DFT results

first intermediate (IM1) of the aqueous Ga(OH)2(H2O)-AsH2 + H3PO4 reaction (Ga–As cleavage, GaAs cluster model), 6 further explicit waters, etchant at 1 mol/L, a path on which the metal first binds the new group; at this point: with the bond whole and a new group other than water on the metal / ωB97M-V/SMD//B3LYP-D4 / Wiberg bond order (WBO) of the gallium–arsenic bond to the leaving group: 0.99 / charge of the central Ga in Knizia's intrinsic atomic orbital scheme: 1.06 e / charge of the departing As atom in the intrinsic atomic orbital basis: -0.10 e